First-principles data

When PtCuAl in Ama2, No. 40 is calculated with LDA (VWN), the density of states within about 0.2 eV of the Fermi level is 0.344 states/eV per atom.

When ordered Mg<sub>0.5</sub>Zn<sub>0.5</sub>ThN<sub>2</sub> in Pmm2, No. 25 is calculated with HSE, the mean distance from Zn to its 4 nearest neighbours is 2.202 Å.